{"compound": "InGaZnO4", "space_group": "P2/m", "system": "Hf on In's site next to a vacancy of Ga, Ga and Zn ordered in rows, charge -1, spin 1/2, on the In site with 6 O at a mean 2.19 Å, about C1 symmetry, nucleus: Zn with 4 O at 1.95 to 2.00 Å, 1.96 Å from the atom with the most spin, the higher in isotropic coupling's size of 2 such", "method": "HSE", "remark": "the isotropic part lacks core polarization", "isotropic hyperfine coupling constant of ⁶⁷Zn [MHz]": -18.0, "⁶⁷Zn anisotropic hyperfine constant b (A∥ = a + 2b) [MHz]": -1.89}
{"compound": "zinc oxide", "system": "vacancy on the Zn sublattice (V_Zn), charge -1, spin 1/2, about Cs symmetry, nucleus: Zn with 4 O at 1.94 to 2.00 Å, 2.0 Å from the atom with the most spin, mean of 2 alike", "method": "HSE", "remark": "the isotropic part lacks core polarization", "isotropic hyperfine coupling constant of ⁶⁷Zn [MHz]": -18.4, "⁶⁷Zn anisotropic hyperfine constant b (A∥ = a + 2b) [MHz]": -1.69}
{"compound": "silicon", "system": "substitutional N complexed with substitutional Zn (N_Si–Zn_Si), charge 0, spin 1/2, about Cs symmetry, nucleus: Zn with 3 Si at 2.39 to 2.48 Å and 1 N at 2.40 Å, part of the defect, 2.48 Å from the atom with the most spin", "method": "PBEsol on HSE06 geometries", "remark": "the isotropic part lacks core polarization", "isotropic hyperfine coupling constant of ⁶⁷Zn [MHz]": -6.01, "⁶⁷Zn anisotropic hyperfine constant b (A∥ = a + 2b) [MHz]": 6.35}